Simulation summary

hexagonal AuBaAs (space group P-6m2, no. 187); DFT-LDA; density of states within about 0.2 eV of the Fermi level 0.267 states/eV per atom; mean Fermi velocity 2.620 10⁵ m/s
orthorhombic TiHfC (space group Pmn2<sub>1</sub>, no. 31); optB86b-vdW; density of states within about 0.2 eV of the Fermi level 0.659 states/eV per atom